DFT-HSE06 predicts that Cu migration by the interstitial mechanism in alpha-Al2O3 (R-3c) (path: the lowest for long-range travel, charge +2) (remark: the supercell may bias an open shell's anisotropy; not checked against measurements) has a dE_m/dε for in-plane biaxial strain, (001) plane (ε > 0 in tension) of -39 meV/%, a min. dE_m/dε over orientations (uniaxial stress ∥ [100], tensile ε > 0) of -50 meV/% and a maximum strain derivative of the migration barrier over orientations, uniaxial stress along [100] (tensile strain positive) of 6 meV/%. r2SCAN on r2SCAN+rVV10 geometries gives the reaction Si-N + H2O → Si-OH + H-N of one molecule with one Si-N bond in Si-rich a-SiN:H with 13 at.% H (Si52N56H16 model) (at one 1.71 Å bond picked as typical, with the attacked Si bonded to 4 N, and the leaving N to 3 Si at angles of 105° and 117° to the bond) (remark: the same calculation in r2SCAN+rVV10 missed its lab check on reaction energies; the glass is a bond-switching model; other bonds change too; the attacked bond doesn't fully break) a ΔE_r with respect to the isolated gas molecule and the empty glass host (exothermic if < 0) of 0.46 eV. DFT-PBEsol gives a single Co adatom on Ru(0001) with Mn in a quarter of its top layer (remark: the added element's arrangement is assumed) a d_TS(ad–Mn), shortest, lowest-barrier hop of 2.21 angstrom, an adatom z coordinate at the saddle point of the easiest hop, with the clean surface's topmost atom at z = 0 of 1.65 angstrom, a Bader partial charge at the lowest-barrier hop's transition state of 0.05 e and a Hirshfeld spin moment (absolute value) of the diffusing adatom at the top of the lowest hopping barrier of 1.91 Bohr magnetons. PBE0-D3(BJ)//ωB97X-D3(BJ) gives cleavage of the GeH(SiH3)–H bond in gas-phase GeH2(SiH3) (remark: not checked against measurements) a dissociation energy at 0 K of 2.56 eV. LAK on r2SCAN geometries gives an O atom (bonded to 4 In; 3.37 Å from the defect) at an O vacancy (charge 0; the missing O was bonded to 2 In and 1 Zn; nearest metals In at 1.7 Å, In at 1.9 Å, Zn at 2.1 Å, In at 3.4 Å and In at 3.5 Å) in amorphous multicomponent oxide with In, Ga and Zn cations in a mole ratio of 10:1:1 (remark: such values missed their lab check; a learned potential made the glass; it may ionize in a larger cell) a nuclear quadrupole coupling constant C_Q of ¹⁷O of 1.95 MHz. HSE06 on r2SCAN geometries gives an O atom (bonded to 3 In; to 3 In and 1 Ga without the defect; 2.86 Å from the defect) at an O vacancy (charge +2; the missing O was bonded to 2 In and 2 Zn; nearest metals In at 2.4 Å, Zn at 2.7 Å, In at 2.8 Å, Zn at 3.2 Å and In at 3.6 Å) in amorphous multicomponent oxide with In, Ga and Zn cations in a mole ratio of 2:1:2 (remark: such values missed their lab check; a learned potential made the glass; includes a lasting rearrangement of the glass) a nuclear quadrupole coupling constant C_Q of ¹⁷O of 4.60 MHz. HSE06 on r2SCAN geometries predicts that an O atom (neighbours In at 2.06 Å (which has 5 O), In at 2.07 Å (5 O), In at 2.14 Å (5 O); 1.8 Å from the defect) at an O vacancy holding one H (charge 0; as H on metal; the missing O was bonded to 4 In; nearest metals In at 1.9 Å, In at 2.0 Å, In at 2.4 Å, In at 3.8 Å and In at 3.8 Å) in amorphous indium gallium oxide with an atomic In:Ga ratio of 3:1 (remark: a learned potential made the glass; it may ionize in a larger cell; this form is never the stable one in HSE06) has a s-like net spin within the atom's PAW radius of 0.006 electrons and an atomic p spin population (PAW sphere) of 0.029 electrons. optB88-vdW//rev-vdW-DF2 gives CF3CHO on the (211) surface of iridium (remark: the same calculation in rev-vdW-DF2 missed its lab check on binding energies) a ΔG of adsorption at 200 °C and a pressure of 10 Pa, harmonic adsorbate model of -0.53 eV, a ΔG of adsorption at 300 °C and a pressure of 10 Pa, harmonic adsorbate model of -0.25 eV and a ΔG of adsorption at 400 °C and a pressure of 10 Pa, harmonic adsorbate model of 0.03 eV. r2SCAN + Boltzmann transport with a constant mean free path predicts that Hf3AlN (hafnium aluminum nitride) (#63) (r2SCAN structure, axes a < c < b) (remark: this method missed its lab check; so anisotropic that a polycrystal's value can lie far from the mean) has an ordinary low-field Hall coefficient R_H for B ∥ a at 295 K (negative for electrons) of 14.6 ×10⁻¹⁰ m³/C, a low-field Hall coefficient R_0 for H ∥ b at T = 295 K of 0.964 ×10⁻¹⁰ m³/C, a normal Hall coefficient at 295 K in a weak magnetic field parallel to c (negative for n-type conduction) of -1.91 ×10⁻¹⁰ m³/C and a direction-averaged ordinary low-field Hall coefficient R_H at 295 K (negative for electrons) of 4.53 ×10⁻¹⁰ m³/C. transition-state theory on r2SCAN-D4//PBE0-D3(BJ) predicts that the gas-phase reaction SiMe(NMe2)3 + H2O → SiMe(NMe2)2(OH) + HNMe2 (remark: not checked against measurements; the barrier from the reactants' complex may be much higher) has a log10 of the rate per molecule in s⁻¹ at a co-reactant partial pressure of 100 Pa and 200 °C of -7.7, a log10 of the rate per molecule in s⁻¹ at a co-reactant partial pressure of 100 Pa and 300 °C of -6.0 and a log10 of the rate per molecule in s⁻¹ at a co-reactant partial pressure of 100 Pa and 400 °C of -4.8. vdW-DF2 predicts that trimethyl(pyrrolidino)silane adsorbed on TiN(111), with a full layer of O in the places of the next N (coverage 1.08 per nm², intact) (remark: not checked against measurements; an idealized termination; a bond of the surface opens) has an adsorption energy (negative if bound) of -1.85 eV. a collision-limit estimate on PBE0-D3(BJ) predicts that the gas-phase reaction Sr(thd)2 → Sr(thd) + thd (thd: 2,2,6,6-tetramethyl-3,5-heptanedionato) (remark: not checked against measurements) has a log10 of the upper-bound first-order rate constant (s⁻¹) in the high-pressure limit at 200 °C of -32.0, a log10 of the upper-bound first-order rate constant (s⁻¹) in the high-pressure limit at 300 °C of -22.6 and a log10 of the upper-bound first-order rate constant (s⁻¹) in the high-pressure limit at 400 °C of -16.0. PBE0-D3(BJ) on r2SCAN+rVV10 geometries gives the reaction Si-N + HF → Si-F + H-N of one molecule with one Si-N bond in Si4O5N2 (amorphous) (at one 1.62 Å bond picked for a low transition state, with the attacked Si bonded to 4 N, and the leaving N to 2 Si at an angle of 142° to the bond) (remark: barely checked against measurements; a learned potential made the glass; probably about 0.2 eV too low, to judge by coupled cluster on molecules; the attacked bond doesn't fully break) an E_TS (vs. free gas + empty glass) of -0.18 eV and a reaction barrier measured from the molecule's most stable state beside the bond of 0.31 eV. CCSD(T)//ωB97X-D3(BJ) predicts that the gas-phase reaction MoO2Br2 + SiH(OSiH3)3 → MoH(O)2Br + SiBr(OSiH3)3 (second reactant: a molecular model of a hydride; surface modeled: silica) (remark: not checked against measurements) has a reaction enthalpy ΔH_r (298 K) of 38.4 kJ/mol. HSE06 on r2SCAN geometries predicts that an O atom (neighbours Ga at 1.91 Å (which has 3 O), Zn at 1.95 Å (3 O), Zn at 1.97 Å (4 O), In at 2.35 Å (5 O); 2.85 Å from the defect) at an O vacancy (charge +1; the missing O was bonded to 1 In, 2 Ga and 1 Zn; nearest metals Ga at 1.9 Å, Ga at 2.1 Å, In at 2.3 Å, Zn at 2.5 Å and Ga at 2.9 Å) in amorphous InGaZnO4 of low density (4.75 g/cm³) (remark: not checked against measurements; a learned potential made the glass; this form is never the stable one in HSE06) has a one-third of the trace of the ¹⁷O hyperfine tensor of -105 MHz, a principal ¹⁷O hyperfine coupling constant of smallest magnitude of -96.0 MHz, a ¹⁷O hyperfine tensor eigenvalue of second-largest magnitude of -97.0 MHz and a ¹⁷O HFC tensor principal value of greatest magnitude of -120 MHz. rev-vdW-DF2 gives TaCp2 adsorbed on Si-terminated TaSi2(10-12) an intramolecular C–H bond length of the adsorbed species of 1.18 angstrom.